Computed values

We ran r²SCAN+rVV10 on CsCrP2Se6S [#5] and found that its mean electron mass is 1.40 electron masses.
When C26H22Ag2F14O4S2 [#2] is calculated with r²SCAN+rVV10, the mean electron mass is 8.40 electron masses.